Computed values

| formula | space group | system | functional | remark | net p spin on the atom (in its PAW sphere) [electrons] |
|---|---|---|---|---|---|
| h-boron nitride | #194 | (Be(B) + Be(B)) complex, at the measured lattice, charge 0, spin 1, about C1 symmetry, nucleus: Be with 3 N at 1.55 to 1.59 Å, part of the defect, 1.59 Å from the atom with the most spin | HSE | - | 0.005 |
| beta-gallia | #12 | (Li(Ga) + Al(Ga)) complex, charge 0, spin 1, on the Ga site with 4 O at a mean 1.84 Å and the Ga site with 6 O at a mean 2.00 Å, about C1 symmetry, nucleus: O with 3 Ga at 1.85 to 2.00 Å, 2.49 Å from the atom with the most spin | HSE | - | 0.114 |
| hafnium dioxide (HfO2) | #29 | (Si(Hf) + La(Hf)) complex, charge 0, spin 1/2, about C1 symmetry, nucleus: O with 1 Si at 1.70 Å, 1 Hf at 2.23 Å and 1 La at 2.59 Å, 2.09 Å from the atom with the most spin | HSE | a lower, rearranged state exists; the electron may be partly the host's own | 0.262 |
| HZO (HfZrO4) | #7 | point defect Cr(Hf), polar orthorhombic phase, Hf and Zr in alternate (001) planes, charge -2, spin 2, about C1 symmetry, nucleus: O with 1 Cr at 2.05 Å, 1 Hf at 2.07 Å and 1 Zr at 2.07 Å, 2.05 Å from the atom with the most spin | HSE | - | -0.006 |
| m-zirconium oxide | - | (C(O) + C(O)) complex, charge +1, spin 1/2, on the O site with 3 Zr at a mean 2.09 Å and the O site with 3 Zr at a mean 2.09 Å, about C1 symmetry, nucleus: O with 4 Zr at 2.13 to 2.34 Å, 2.74 Å from the atom with the most spin | HSE | - | 0.007 |
| zircon-type hafnium orthosilicate | - | point defect Fe(Hf), charge +1, spin 7/2, about C1 symmetry, nucleus: O with 1 Si at 1.69 Å and 1 Fe at 2.12 Å, 2.12 Å from the atom with the most spin | HSE | - | 0.596 |
| wurtzite aluminum nitride | #186 | point defect Ni(Al), charge +1, spin 1, about C3v symmetry, nucleus: N with 1 Ni at 1.93 Å and 3 Al at 1.94 Å, 1.93 Å from the atom with the most spin | HSE | may be spin-contaminated | -0.176 |
| cubic Y2O3 | Ia-3 | Ge on Y's site next to Ge on Y's site, charge -1, spin 1/2, on the Y site with 6 O at a mean 2.28 Å and the Y site with 6 O at a mean 2.28 Å, about C1 symmetry, nucleus: O with 1 Ge at 1.84 Å and 3 Y at 2.35 to 2.44 Å, 1.84 Å from the atom with the most spin | HSE | this charge is never the stable one | 0.066 |
| θ-Al2O3 | C2/m | Ga on Al's site next to Si on Al's site, charge 0, spin 1/2, on the Al site with 4 O at a mean 1.77 Å and the Al site with 4 O at a mean 1.77 Å, about C1 symmetry, nucleus: O with 1 Ga at 1.90 Å and 3 Al at 1.91 to 1.94 Å, 3.37 Å from the atom with the most spin | HSE | this charge is never the stable one | 0.038 |
| A-lanthanum(III) oxide | - | (V(O) + Hf(La)) complex, charge -2, spin 3/2, on the O site with 4 La at a mean 2.39 Å, about C3v symmetry, nucleus: O with 1 Hf at 2.02 Å and 3 La at 2.43 to 2.67 Å, 2.67 Å from the atom with the most spin, mean of 3 alike | HSE | the ground state is unsure | 0.026 |
| periclase (magnesia) | - | (Na(Mg) + B(Mg)) complex, charge +1, spin 1/2, about C1 symmetry, nucleus: O with 4 Mg at 2.02 to 2.15 Å and 1 Na at 2.27 Å, with the most spin | HSE | - | 0.625 |
| wurtzite gallium(III) nitride | - | point defect Be(Ga), charge 0, spin 1/2, about C3v symmetry, nucleus: N with 1 Be at 1.71 Å and 3 Ga at 1.95 to 1.97 Å, 3.31 Å from the atom with the most spin, mean of 3 alike | HSE | - | 0.014 |
| zircon-type ZrSiO4 | - | (N(O) + F(O)) complex, charge +1, spin 1/2, about Cs symmetry, nucleus: O with 1 Si at 1.63 Å and 2 Zr at 2.12 to 2.30 Å, 2.78 Å from the atom with the most spin, mean of 2 alike | HSE | - | 0.021 |
| rutile germanium oxide | #136 | point defect Cu(Ge), charge +1, spin 2, about C2v symmetry, nucleus: O with 2 Ge at 1.86 Å and 1 Cu at 1.94 Å, 1.94 Å from the atom with the most spin, mean of 2 alike | HSE | - | 0.135 |
| α-quartz SiO2 | P3221 | Hg on Si's site, charge +1, spin 3/2, about C1 symmetry, nucleus: O with 1 Si at 1.67 Å, with the most spin, mean of 2 alike | HSE | a lower, rearranged state exists; the ground state is unsure | 0.710 |
| cassiterite (stannic oxide) | - | point defect Cd(Sn), charge -1, spin 1/2, about C2h symmetry, nucleus: O with 2 Sn at 2.01 Å and 1 Cd at 2.16 Å, 3.05 Å from the atom with the most spin, mean of 2 alike | HSE | - | 0.080 |